DFT results

| Formula | Symmetry | Functional | Energy of mixing from BaCaTe4 and SrCaTe4 in the P4/nbm structure [meV/atom] |
|---|---|---|---|
| BaSrCa2Te8 | P422 | HSE06 | 2.478 |